DFT results

crystal  space group  method  remark  energy of mixing from In3Ga2As3Sb2 and In3Ga2P3Sb2 in the I-4m2 structure [meV/atom]
As2 Ga2 In3 P1 Sb2  C2  PBEsol  doubtful: it relaxed to a cell whose proportions differ from the given one's by over 8%  1.114